[PET-OMat-S+D3(BJ) (machine-learned potential)] ordered ZnSn0.5Ge0.5N2 (space group Pc), Sb replacing Ge, 1 in every 4 substituted: substitution energy = 2.1 eV
[PBE] rock-salt hafnium(III) nitride (space group Fm-3m), neutral Hf vacancy, supercell of 32 atoms: density of states within about 0.4 eV of the Fermi level = 0.294 states/eV per atom
[r2SCAN] Cu2InScO4 (space group P-3m1), (11-20) surface, 8.1 Å film: mean distance to the nearest neighbour = 1.883 Å, distance between the film's outermost nuclei = 6.602 Å, shortest distance between two atoms = 1.808 Å
[MACE-MPA-0 (machine-learned potential)] α-Ga2O3 (space group R-3c), Mg substituting for Ga, 1 in 16: substitution energy = -0.6 eV